Simulation summary

rVV10 gives AlInP₂ (space group I4̄2d) (-1.5% biaxial strain parallel to (001)) (remark: without LO-TO splitting) an ω_max(Γ) of 433 1/cm. HSE06 gives GaSc₂YN₄ (space group Pm) (at the lattice parameters of YIn₂GaN₄) (remark: without LO-TO splitting) an ω_max(Γ) of 625 1/cm.